Simulation summary

Cd₆S₃Te₂Se (P31m, no. 157) was studied in revPBE+D3, where its E_f equals -0.58 eV/atom.